Computed values

r2SCAN+rVV10 gives a single Zr atom adsorbed on clean TiN(100) (remark: the program warned about an electronic state) a closest N separation at the energetically most favourable adsorption site of 2.02 Å, a perpendicular height over the clean surface's highest atom, in the most favorable site of 2.00 Å, a Bader charge in the most favourable adsorption site of 0.41 e and an adatom local spin magnetic moment, magnitude, by Hirshfeld analysis at the energetically most favourable site of 0.91 Bohr magnetons.